PET-MAD-S 1.6 (machine-learned potential) run on wurtzite ZnS (P63mc), started as wurtzite finished: total energy with respect to the P63mc structure (form 1) = 2.35 meV per atom